Relaxed structures from a DFT study of Ga on Al's site near the interface of amorphous Al2O3 on amorphous InGa3Zn2O8

They can include metastable forms and reference structures, such as a clean host or a free molecule. Learned potentials proposed many of the starting structures, and made any amorphous part.

A periodic cell (Al103Ga61In20O316Zn40), relaxed in HSE06:
540
Lattice="11 11 0 -11 11 0 0 0 25.3497" pbc="T T T"
Ga -2.631 3.933 0.217
O -3.14 9.363 0.216
O 7.862 9.361 0.223
Ga -2.635 14.936 0.22
O 0.271 9.9 0.271
O 0.275 20.897 0.273
In 2.528 3.894 0.394
In 2.528 14.9 0.397
O -5.388 7.192 0.707
O 5.612 7.19 0.713
Zn -3.483 11.302 0.693
Zn 7.531 11.305 0.697
Zn -7.412 11.683 0.669
Zn 3.583 11.687 0.668
Ga -1.424 9.085 0.919
Ga -5.462 16.239 0.944
Ga 5.541 16.242 0.944
Ga -1.421 20.082 0.924
Ga 3.427 7.329 0.981
Ga 3.436 18.332 0.982
O -2.062 5.489 1.143
O 3.681 5.463 1.113
O -2.063 16.491 1.147
O 3.683 16.465 1.118
In -0.033 6.189 1.228
O 1.502 7.714 1.173
O -5.219 14.184 1.193
O 5.784 14.189 1.195
In -0.033 17.189 1.235
O 1.508 18.713 1.176
O -2.02 2.857 1.596
O -2.022 13.86 1.597
O 0.336 0.992 1.729
Zn -0.07 2.881 1.65
O -7.725 10.127 1.747
O 3.271 10.132 1.745
O 0.332 11.995 1.729
O -8.036 13.306 1.67
O 2.961 13.31 1.67
Zn -0.073 13.883 1.653
Zn -9.567 9.692 1.885
Zn 1.43 9.692 1.881
O -2.032 10.54 2.139
O 8.973 10.539 2.141
O -4.728 11.356 2.194
O 6.278 11.358 2.192
O 0.727 4.487 2.341
O -1.135 7.799 2.317
O 0.727 15.488 2.345
O -1.132 18.799 2.327
Ga -4.96 13.101 2.613
Ga 6.04 13.102 2.612
O -7.076 7.82 2.749
O 3.917 7.819 2.745
O -5.019 5.519 2.782
Zn -2.706 6.418 2.763
O -5.021 16.515 2.782
Zn -2.705 17.415 2.771
O -3.761 8.005 3.104
O 7.237 8.002 3.104
Ga -0.723 11.389 3.124
Ga 10.283 11.388 3.125
Zn -2.32 3.676 3.271
Ga -5.395 7.295 3.318
Ga 5.6 7.293 3.305
Zn -2.321 14.675 3.276
Ga -7.159 9.89 3.458
Ga 3.836 9.892 3.455
In -3.722 10.011 3.472
In 7.277 10.009 3.469
Ga -8.182 13.025 3.453
Ga 2.817 13.029 3.454
O 0.362 9.844 3.582
O 0.367 20.844 3.589
O 0.935 6.739 3.892
O -6.354 13.548 3.855
O -3.726 13.45 3.938
O 4.646 13.55 3.853
O 7.273 13.453 3.938
Zn -6.239 15.582 3.901
Zn 4.763 15.586 3.901
O 0.941 17.741 3.898
Ga -0.305 8.088 3.953
Ga -0.299 19.089 3.962
Ga 1.248 4.829 4.074
O -8.142 11.367 4.14
O 2.855 11.37 4.14
Ga 1.25 15.832 4.078
O -1.003 1.83 4.282
O -2.315 5.242 4.3
Zn 2.79 7.145 4.292
O -1.004 12.835 4.281
O -2.316 16.24 4.308
Zn 2.797 18.145 4.292
O -5.591 9.759 4.389
O 5.406 9.761 4.383
O 1.752 2.963 4.57
O 1.75 13.966 4.573
O 3.09 5.216 4.661
O 3.093 16.217 4.662
O -8.054 8.926 5.012
O 2.94 8.929 5.006
O -2.395 10.677 4.955
O 8.604 10.673 4.954
O -5.878 7.221 5.145
O 5.116 7.223 5.134
Zn -9.412 10.344 5.118
Zn 1.58 10.347 5.109
Ga -2.705 12.52 5.211
Ga 8.295 12.518 5.205
O -0.999 8.026 5.619
Ga -5.532 13.461 5.56
Ga 5.471 13.465 5.558
O -5.104 15.265 5.618
O 5.893 15.27 5.617
O -0.979 19.029 5.637
O 0.509 4.699 5.815
O 0.514 15.705 5.821
Zn -0.309 2.909 5.864
Zn -0.306 13.912 5.861
Ga -6.4 8.853 5.963
Ga 4.594 8.85 5.954
O -4.37 12.165 6.116
O 6.631 12.167 6.116
In -3.205 4.98 6.197
In -3.201 15.978 6.21
Zn 4.797 5.865 6.403
Zn 4.793 16.868 6.419
O -2.258 2.858 6.491
In 2.426 3.865 6.511
O -2.251 13.853 6.502
In 2.43 14.87 6.514
Zn -0.274 6.344 6.565
Zn -0.261 17.344 6.588
In -1.902 9.576 6.705
In 9.106 9.579 6.706
O 0.554 10.305 6.689
O -6.965 13.449 6.736
O 4.04 13.455 6.735
O 0.576 21.299 6.707
O -6.477 10.444 6.985
O 4.526 10.439 6.977
O -3.924 9.182 7.229
O 7.087 9.184 7.234
O 0.949 2.478 7.449
O 1.317 7.079 7.429
Ga -4.708 10.824 7.376
Ga 6.29 10.821 7.37
O 0.952 13.481 7.449
O -1.828 5.723 7.461
O -1.823 16.729 7.469
O 1.306 18.073 7.498
O -4.7 17.022 7.643
O 3.616 5.094 7.725
O -4.705 6.014 7.66
O 3.608 16.097 7.735
O -6.794 8.049 7.776
O 4.208 8.047 7.769
Ga 0.84 8.76 7.768
Zn -9.512 11.606 7.781
Zn 1.48 11.602 7.766
Ga 0.847 19.766 7.801
O -2.147 11.257 8.104
O 8.865 11.268 8.083
Ga -6.567 12.926 8.444
Ga 4.433 12.929 8.444
O -0.901 8.826 8.457
In -2.962 13.217 8.491
In 8.031 13.212 8.472
O -0.898 19.871 8.494
Zn 2.849 6.707 8.66
Ga -7.148 9.786 8.66
Ga 3.849 9.785 8.652
O -4.885 12.17 8.697
O 6.113 12.165 8.696
Zn 2.856 17.699 8.714
In -4.843 7.832 8.776
In 6.17 7.831 8.769
O -8.967 9.531 8.927
O 2.022 9.539 8.889
O -7.858 11.744 8.892
O 3.142 11.741 8.87
Ga -5.56 15.836 8.927
Ga 5.436 15.838 8.947
O -3.884 14.996 9.041
O -3.893 3.984 9.063
Ga 0.36 2.741 9.221
Zn -2.239 5.116 9.223
Ga 0.365 13.755 9.216
Zn -2.225 16.13 9.237
O -1.365 3.211 9.52
O -1.354 14.229 9.543
O -5.538 9.708 9.628
O 5.461 9.7 9.621
O -6.519 14.308 9.645
O 4.475 14.306 9.649
O 0.258 0.878 9.706
O 0.248 11.891 9.703
O 1.604 3.957 9.837
Ga 9.6 10.935 9.783
Ga -1.415 10.964 9.811
Ga -1.53 7.921 9.913
O 1.592 14.967 9.86
Ga -1.512 18.922 9.938
O -6.156 6.3 9.97
O 4.869 6.3 9.956
O -3.251 7.346 9.983
O -3.232 18.335 9.98
O -0.995 6.235 10.375
Zn -9.067 11.063 10.384
Zn 1.924 11.073 10.353
O -0.961 17.242 10.391
O 2.02 6.938 10.55
Zn 6.283 11.237 10.562
Zn -4.716 11.251 10.564
O -2.791 12.033 10.577
O 8.213 11.994 10.565
O 2.08 17.916 10.644
Ga 3.08 3.358 10.828
Ga 3.073 14.36 10.834
O -1.212 9.484 10.982
O -1.199 20.485 11.004
In 0.702 5.414 11.14
In 0.71 16.406 11.214
O 2.961 9.81 11.321
O -8.029 9.808 11.366
O -8.553 12.772 11.544
O 2.446 12.756 11.514
In -1.873 2.572 11.668
Zn -3.142 6.309 11.743
In -1.837 13.608 11.693
Ga 4.498 6.344 11.754
Ga 2.165 8.279 11.825
Zn -3.13 17.315 11.75
Ga 4.453 17.357 11.778
Ga 2.204 19.275 11.912
O -0.036 3.531 11.977
O 3.586 4.667 12.039
O -5.669 12.019 12.081
O 5.326 12.006 12.079
O -0.013 14.552 12.08
O 3.573 15.662 12.052
O -2.789 4.444 12.158
O -2.803 15.452 12.152
O -4.908 6.891 12.426
O 6.105 6.904 12.441
Zn 3.674 11.145 12.53
Zn -7.302 11.142 12.556
Ga 1.1 1.557 12.844
Ga -1.139 9.107 12.841
O -0.696 12.067 12.817
Ga 1.079 12.547 12.8
O -0.683 1.097 12.85
O 3.483 7.459 12.867
Ga -1.121 20.111 12.859
O -2.492 7.848 12.961
O 0.63 8.315 12.972
O 3.513 18.466 12.985
O -2.468 18.844 12.969
O 0.645 19.334 13.016
O 0.607 5.639 13.255
O 0.658 16.656 13.313
Ga 6.196 12.845 13.425
Ga -4.792 12.853 13.424
Ga -4.247 8.234 13.548
O -9.001 11.09 13.549
O 1.975 11.065 13.517
Ga 6.791 8.242 13.564
O -2.951 13.099 13.625
O 8.041 13.101 13.623
Al 0.058 4.048 13.687
O -4.986 14.659 13.698
O 6.004 14.655 13.695
Al -3.169 4.08 13.844
O -4.423 10.026 13.795
O 6.596 10.033 13.801
Zn -6.861 15.13 13.776
Al -3.156 15.088 13.845
Zn 4.131 15.132 13.786
Al 0.157 15.067 13.851
O 1.383 13.802 14.048
O 1.305 2.873 14.08
Al 0.702 7.044 14.25
Al 0.724 18.069 14.299
O -1.264 10.024 14.432
O 9.733 10.027 14.447
O -1.442 4.024 14.606
Ga -1.537 11.945 14.58
Ga 9.466 11.947 14.599
O -1.451 15.015 14.606
Ga 3.773 7.53 14.748
O -3.48 5.6 14.803
Al -7.232 7.503 14.829
O -3.469 16.6 14.814
O 4.249 5.686 15.031
O 4.229 16.709 15.027
O -5.201 7.612 15.104
O 5.847 7.609 15.112
O -7.588 9.306 15.101
O 3.427 9.365 15.105
O -5.459 12.354 15.129
O 5.544 12.357 15.136
O 2.085 6.759 15.249
Al -8.949 10.482 15.178
Al 2.034 10.499 15.156
O -0.651 7.283 15.316
Al -4.497 10.836 15.328
Al 6.513 10.841 15.335
O 2.122 17.814 15.281
O -0.644 18.287 15.352
O 3.331 3.43 15.51
O 3.335 14.437 15.525
Al -5.097 5.793 15.636
Al -5.083 16.79 15.645
Al -2.208 6.497 15.745
Al 1.517 13.525 15.825
Al -2.205 17.5 15.764
O -0.424 1.911 15.897
Al 1.484 2.523 15.857
Al 2.59 5.126 15.896
Al -1.006 8.997 15.932
O -2.904 11.373 15.913
O 8.103 11.381 15.923
O -0.421 12.909 15.879
O 0.862 15.302 15.888
Al 2.566 16.138 15.868
O 0.72 9.659 16.04
Al -1.013 20.001 15.955
O 0.715 20.661 16.05
O 0.896 4.283 16.134
O -2.688 8.224 16.099
O -8.67 11.975 16.057
O 2.337 11.971 16.057
O -2.691 19.225 16.115
Al -6.165 13.699 16.176
Al 4.84 13.703 16.18
Al -1.108 3.575 16.404
Al -1.13 14.565 16.389
O -5.217 9.799 16.531
O 5.794 9.808 16.536
O -5.126 15.124 16.498
O 5.87 15.132 16.494
Al -4.358 8.216 16.748
Al -6.882 9.355 16.747
Al 6.631 8.215 16.765
Al 4.128 9.369 16.756
O -1.939 5.186 16.936
O -1.937 16.181 16.949
O -2.826 2.878 16.958
O -6.891 7.643 17.017
O -2.824 13.872 16.968
O 4.166 7.675 17.083
O -4.236 6.379 17.177
O -4.23 17.371 17.19
Al -3.603 4.425 17.366
Al -3.606 15.42 17.376
Al -2.939 12.21 17.479
Al 8.066 12.221 17.488
O 2.726 5.328 17.633
O -8.046 10.205 17.633
O 2.963 10.211 17.647
O 2.661 16.306 17.613
O -6.595 12.946 17.669
O 4.406 12.952 17.674
O 1.641 2.539 17.819
Al 1.217 9.629 17.775
O 1.644 13.58 17.775
Al 1.206 20.628 17.783
Al -8.225 12.033 17.926
Al 2.779 12.037 17.921
O -0.704 9.124 18.113
O -0.718 20.122 18.116
O -0.599 3.47 18.225
Al 1.269 4.357 18.235
Al 2.976 6.995 18.175
O 1.506 7.966 18.234
O -0.574 14.48 18.2
Al 2.943 17.977 18.152
O 1.49 18.963 18.242
O -4.362 11.616 18.336
O 6.639 11.625 18.341
Al 1.284 15.344 18.343
O -4.063 8.535 18.475
O 6.941 8.537 18.488
O -1.531 11.824 18.478
O 9.465 11.825 18.492
Al 0.029 12.814 18.532
Al 0.028 1.815 18.564
O 0.215 5.748 18.574
O -10.014 11.206 18.606
O 0.998 11.225 18.581
O 0.22 16.74 18.601
Al -3.648 6.835 18.939
Al -3.652 17.836 18.948
Al -1.428 5.069 18.958
Al -0.144 7.444 18.953
Al -1.436 16.068 18.957
Al -0.154 18.444 18.963
O -3.394 4.792 19.086
O -1.904 6.875 19.087
O -3.392 15.783 19.096
O -1.906 17.87 19.09
Al -5.762 12.552 19.214
Al 5.238 12.558 19.22
Al -1.434 10.258 19.34
Al 9.562 10.259 19.349
Al -4.523 10.062 19.397
Al 6.479 10.069 19.399
O -6.186 9.361 19.639
O 4.823 9.368 19.657
O -7.495 11.931 19.669
O 3.5 11.941 19.674
O 3.56 6.82 19.808
O 3.559 17.8 19.775
O 1.957 4.269 20.042
O -4.941 6.445 20.095
O 6.057 6.443 20.102
O -4.941 13.912 20.134
O 6.06 13.92 20.135
O 1.98 15.254 20.07
O -2.928 10.09 20.218
O 8.067 10.09 20.23
O 0.578 12.908 20.246
O 0.565 1.892 20.276
Al -9.922 11.148 20.49
Al 1.088 11.162 20.473
Al -4.766 15.701 20.528
Al 6.242 15.706 20.525
Al -5.996 7.84 20.627
Al 5.005 7.841 20.643
O -8.803 9.742 20.597
O 2.196 9.75 20.589
O -5.178 11.464 20.626
O 5.821 11.474 20.631
O -1.121 4.713 20.681
O 0.291 7.5 20.673
Al -7.128 10.469 20.674
Al 3.872 10.473 20.68
O -1.122 15.706 20.682
O 0.281 18.5 20.682
Al 3.024 5.492 20.808
O -0.458 10.337 20.77
Al 3.038 16.5 20.821
O -0.465 21.32 20.783
Al 1.402 3.059 21.221
Al 1.402 14.042 21.245
O 4.454 4.596 21.384
O 4.462 15.604 21.392
Al 0.146 5.832 21.53
Al 1.829 8.153 21.529
Al -4.332 12.821 21.48
Al 6.67 12.829 21.483
Al 0.138 16.832 21.535
Al 1.821 19.151 21.534
O -4.653 8.613 21.582
O 6.35 8.6 21.605
O 1.901 6.258 21.928
O -7.312 8.204 21.877
O 3.687 8.23 21.889
Al -3.291 9.584 21.88
Al 7.707 9.581 21.891
O 1.896 17.254 21.925
O -3.723 4.884 22.032
O -2.659 13.353 21.977
O 8.343 13.354 21.978
O -3.729 15.881 22.036
Al -2.035 4.226 22.145
Al -2.042 15.221 22.146
O -8.233 13.449 22.24
O -9.9 11.385 22.285
O 1.103 11.411 22.269
O 2.776 13.454 22.253
O 0.515 3.996 22.39
O 0.51 14.991 22.395
O -6.994 10.939 22.478
O 4.009 10.944 22.481
Al -0.277 10.184 22.584
Al -6.783 14.38 22.648
Al -0.282 21.172 22.596
O -1.807 9.064 22.709
Al 4.225 14.388 22.656
O -1.811 20.059 22.723
O -1.12 6.042 22.765
O -3.797 11.105 22.846
O -5.292 13.447 22.841
O 5.714 13.455 22.846
O -1.126 17.038 22.769
O 7.202 11.103 22.854
O 0.908 8.834 23.032
Al -8.431 11.827 23.036
Al 2.572 11.828 23.039
O 0.903 19.818 23.038
Al -4.344 5.774 23.439
O -5.91 6.408 23.427
O 5.085 6.41 23.426
Al -4.35 16.775 23.44
Al -1.667 7.482 23.536
Al -6.707 7.923 23.479
Al 4.292 7.928 23.484
Al -5.531 10.816 23.509
Al 5.469 10.817 23.517
Al -2.472 12.364 23.461
Al 8.528 12.364 23.462
Al -1.671 18.476 23.547
O -1.672 3.781 23.939
O -0.968 11.483 23.865
O 10.028 11.479 23.873
O -1.677 14.779 23.941
O -3.339 7.119 24.023
O -3.341 18.114 24.032
Al 0.093 3.975 24.059
O -5.535 9.154 24.129
O 5.463 9.157 24.143
Al 0.087 14.975 24.064
O -6.893 14.477 24.408
O 4.111 14.486 24.414
O 2.961 8.032 24.637
O 2.965 19.03 24.635
O -8.845 11.562 24.692
O 2.149 11.559 24.69
O -4.304 4.592 24.826
Al 1.125 8.396 24.774
Al -5.235 13.591 24.762
Al 5.767 13.595 24.766
O -4.308 15.591 24.826
Al 1.128 19.39 24.78
O -5.821 11.859 24.901
O 5.174 11.867 24.902
O -3.417 12.91 24.863
O 7.585 12.913 24.865
O 0.97 5.153 25.011
O -0.66 7.71 24.981
Al -4.349 8.194 25.046
O 0.967 16.155 25.013
O -0.661 18.706 24.99
O 0.564 2.599 25.062
Al 6.651 8.194 25.054
O 0.562 13.601 25.064
Al 0.442 0.755 25.212
Al 0.438 11.757 25.214
